First-principles data

AgSnSe2 in I41/amd / HSEsol / formation energy -0.31 eV per atom [lab value: AgSnSe2 (Fm-3m): formation enthalpy = -124.9 kJ/mol (298 K, saturated solid solution based on AgSnSe2, extrapolated from 210-310 C, galvanic cell EMF)]
calcium iodate in P2_1 / GGA-PBE / formation energy -1.03 eV per atom [lab value: Ca(IO3)2 (P21/c): formation enthalpy = -239.6 kcal/mol (298 K)]
K2MoTcO6 in Fm-3m / r2SCAN+U / formation energy -2.02 eV per atom
Mn2Ni4Al2H in P4mm / r²SCAN / formation energy -0.36 eV per atom
rucklidgeite (PbBi2Te4) in R-3m / r2SCAN+rVV10 / formation energy -0.33 eV per atom [lab value: formation enthalpy = -168.5 kJ/mol (298 K)]
NaPS3 in Cc / r²SCAN / formation energy -0.69 eV per atom
BiCdO2Cl in P4mm / r2SCAN+rVV10 / formation energy -1.40 eV per atom
SrB3PO8 in P2_12_12_1 / r²SCAN / formation energy -2.74 eV per atom
Li6Hg2S5 in Fmm2 / r²SCAN / formation energy -1.09 eV per atom
Th5Sn4 in P63/mcm / r²SCAN / formation energy -0.67 eV per atom
europium orthoniobate in I4_1/amd / r²SCAN / formation energy -3.03 eV per atom
CsAgC2 in P42/mmc / r²SCAN / formation energy 0.31 eV per atom
LaRhBi in F-43m / r²SCAN / formation energy -0.82 eV per atom
Ta2CBr2 in R-3m / r2SCAN+rVV10 / formation energy -0.82 eV per atom
cadmium silicon arsenide in P-4m2 / r2SCAN+rVV10 / formation energy -0.09 eV per atom [lab value: CdSiAs2 (I-42d): formation enthalpy = -74.5 kJ/mol]
L21 Ni2HfGa / r²SCAN / formation energy -0.55 eV per atom